With vdW-DF2, we obtain for a neutral Zr interstitial in Zr2Cu2GeSiP2 (P-4m2) (32-atom cell) a N(E) within ~0.4 eV of EF of 0.287 states/eV per atom.
With HSE, we obtain for a Br dopant on a Te site in a sheet of TaWS3Te (1 of 6 replaced) a N(E) within ~0.4 eV of EF of 0.291 states/eV per atom.
With r2SCAN-L, we obtain for a Cd dopant on a Zn site in SrPtZn (Pnma) (25% Cd substitution) a N(E) within ~0.4 eV of EF of 0.348 states/eV per atom.
Calculations on an As dopant on a Bi site in InBi (P4/nmm) (1 of 16 replaced) with r²SCAN (remark: doubtful: it relaxed to a cell whose proportions differ from the given one's by over 8%) yield a N(E) within ~0.4 eV of EF of 0.295 states/eV per atom.
With r2SCAN+rVV10, we obtain for Fe substituting for Cu in Hf3Cu2Zn3 (P-62m) (1 in 6) a N(E) within ~0.4 eV of EF of 0.664 states/eV per atom.
Calculations on a Sn dopant on a Ge site in L12 Ni3Ge (1 of 8 replaced) with HSE yield a N(E) within ~0.4 eV of EF of 0.455 states/eV per atom.
Calculations on a Sb dopant on a Ta site in Ba3LaTa2O9 (P-3m1) (1 of 6 replaced) with r2SCAN-L (remark: doubtful: the average over energy may be far from the value at the Fermi level itself, and can even change the other way) yield a N(E) within ~0.4 eV of EF of 0.158 states/eV per atom.
With optPBE-vdW, we obtain for a Pb dopant on an Ag site in Ti2Ag (I4/mmm) (1 of 9 replaced) a N(E) within ~0.4 eV of EF of 0.908 states/eV per atom.
With vdW-DF3-opt1, we obtain for Hf2MnIr2PtAl2 (P-4m2) a N(E) within ~0.4 eV of EF of 0.378 states/eV per atom.
Calculations on LaAl2Si2 (I4/mmm) with DFT-LDA yield a N(E) within ~0.4 eV of EF of 0.527 states/eV per atom.
With rMGGAC, we obtain for Li4Pt3Si (R32) a N(E) within ~0.4 eV of EF of 0.254 states/eV per atom.
Calculations on a neutral Au-on-Zn antisite in Zr3RhNiAuZn3 (P3) (27-atom cell) with HISS yield a N(E) within ~0.4 eV of EF of 0.516 states/eV per atom.